We ran vdW-DF2 on WNbTe4 in Amm2 and found that its computed band gap is 0.00 eV.